Simulation summary

ordered In0.5Al0.5P0.5Sb0.5 (space group Pmm2) by HSE06 => formation energy -0.34 eV/atom
YHfN2 (space group R-3m) by PBEsol => formation energy -1.93 eV/atom
MgSc2Te4 (space group R-3m) by PET-MAD-S 1.6+D3(BJ) (machine-learned potential) => formation energy -1.29 eV/atom
Sr3CaRh6Zn2 (space group R3m) by r2SCAN => formation energy -0.39 eV/atom
Nb2TiSnS8 (space group P-1) by PET-MAD-S 1.6 (machine-learned potential) (remark: doubtful: it includes the strain energy of another functional's geometry) => formation energy -1.07 eV/atom
ordered In0.2Al0.8Sb0.8As0.2 (space group R3m) by PET-OMat-S (machine-learned potential) => formation energy -0.16 eV/atom
TaVNi6 (space group Cmmm) by SCAN (remark: doubtful: it includes the strain energy of another functional's geometry) => formation energy -0.28 eV/atom
ordered IrAsTe0.5Se0.5 (space group P21) by PBEsol => formation energy -0.48 eV/atom
BiSbAlS4Br (space group Cm) by SevenNet-l3i5+D3(BJ) (machine-learned potential) => formation energy -0.77 eV/atom
PtAg (space group P-6m2) by SevenNet-0 (machine-learned potential) => formation energy -0.03 eV/atom
ordered Mg0.75Zn0.25S0.5Te0.5 (space group Pmm2) by OFR2 => formation energy -1.04 eV/atom
NaPSe2 (space group R3m) by PBEsol => formation energy -0.39 eV/atom
CaMg2P2 (space group P-3m1) by MACE-MPA-0 (machine-learned potential) => formation energy -0.98 eV/atom
ordered HgSe0.25S0.5Te0.25 (space group Pm) by HSE06 => formation energy -0.24 eV/atom
In6NP4As (space group P3m1) by LAK => formation energy -0.31 eV/atom
MgCuGa (space group I4mm) by SCAN+rVV10 => formation energy -0.14 eV/atom
ordered Mg1.5Zn0.5SiO4 (space group P-3m1) by PBEsol => formation energy -2.60 eV/atom
LaNiPtGa (space group R3m) by rev-vdW-DF2 (remark: doubtful: it includes the strain energy of another functional's geometry) => formation energy -0.76 eV/atom
inverse perovskite potassium auride oxide by BLYP+D3(BJ) => formation energy -1.08 eV/atom
La2AgNiSb2 (space group P-6m2) by r2SCAN => formation energy -0.89 eV/atom
W3CuAl2 (space group P2/m) by PET-OMat-S (machine-learned potential) => formation energy 0.13 eV/atom
CoPt8 (space group I4/mmm) by LDA (remark: doubtful: it includes the strain energy of another functional's geometry) => formation energy -0.02 eV/atom
AlBiO4 (space group P3121) by LDA => formation energy -1.58 eV/atom
MgZn2S2Se (space group I-4m2) by r2SCAN => formation energy -1.15 eV/atom